Computed values

MgO9Ti4 (P-1); HSE06 hybrid DFT; calculated energy gap: 4.01 eV
ScHfCu (I4mm); r2SCAN meta-GGA; calculated energy gap: 0.00 eV
BiK2NbO9Ti2 (Pmm2); r2SCAN meta-GGA; calculated energy gap: 2.68 eV
MgBe2Cl6 (Pna21); HSE06 hybrid DFT; calculated energy gap: 6.70 eV
GeO6Si2 (P212121); HSE06 hybrid DFT; calculated energy gap: 6.38 eV
scandium tungstate (Sc2W3O12) (P213); r2SCAN meta-GGA; calculated energy gap: 4.76 eV
Na4AuBi (I41/amd); HSE06 hybrid DFT; calculated energy gap: 0.52 eV
ordered Sn0.125Ge0.875B3 (Cm); HSE06 hybrid DFT; calculated energy gap: 1.61 eV
CrLu2O12Th3 (Cmme); HSE06 hybrid DFT; calculated energy gap: 3.43 eV
KLiNaP7 (P212121); HSE06 hybrid DFT; calculated energy gap: 2.98 eV
AsBa2BiO6 (Cmc21); HSE06 hybrid DFT; calculated energy gap: 4.09 eV
AsSr (P-62m); r2SCAN+rVV10; calculated energy gap: 0.31 eV
ZnGa3HfN5 (R3m); r2SCAN+rVV10; calculated energy gap: 2.41 eV
AlBGeO6Sr (R-3); HSE06 hybrid DFT; calculated energy gap: 5.70 eV
AuSi3Sr2 (Fddd); r2SCAN meta-GGA; calculated energy gap: 0.00 eV
MgBe2Al2N4 (P-3m1); HSE06 hybrid DFT; calculated energy gap: 4.05 eV
lithium cobaltate (LiCoO2) (Fd-3m); GW (G0W0 from r2SCAN); calculated energy gap: 2.93 eV
calcium metaniobate (CaNb2O6) (P-3); PBE0; calculated energy gap: 6.26 eV
Sr2Si5N8 (Cc); HSE06 hybrid DFT; calculated energy gap: 4.55 eV [measured: Sr2Si5N8 (Pmn21): optical gap = 4.4 eV (approximate, reflection spectrum)]
Ge2I6Sn (R-3); HSE06 hybrid DFT; calculated energy gap: 2.49 eV
CuPb3SbSe5 (P3m1); HSE06 hybrid DFT; calculated energy gap: 0.30 eV
Dy2PbPd2 (P4/mbm); r2SCAN meta-GGA (remark: 4f levels left out); calculated energy gap: 0.00 eV
AsBrTe (R3m); HSE06+D3; calculated energy gap: 1.47 eV
GaSiO3 (P-31m); HSE06 hybrid DFT; calculated energy gap: 5.44 eV
LiS2Tl (I-42d); HSE06 hybrid DFT; calculated energy gap: 2.20 eV
PbSe3 (P21/m); HSE06 hybrid DFT; calculated energy gap: 0.48 eV
Sc2PdPtBiSb (I212121); HSE06 hybrid DFT; calculated energy gap: 0.42 eV
palladium(IV) oxide (PdO2) (Pbcn); HSE06 hybrid DFT; calculated energy gap: 1.89 eV
CdIn (R-3m); DFT-LDA; calculated energy gap: 0.00 eV
Lu2Ir5InB2 (P4/mbm); r2SCAN meta-GGA; calculated energy gap: 0.00 eV
N3SrZr2 (P-3m1); r2SCAN meta-GGA; calculated energy gap: 0.00 eV
RbTlHg2Cl6 (P4/mmm); HSEsol; calculated energy gap: 2.83 eV